We ran vdW-DF2 on CO on clean Ru(101̄0) (adsorbed without dissociation, 1.09/nm²) and found that its shortest adsorbate–surface C–Ru distance is 1.92 Å.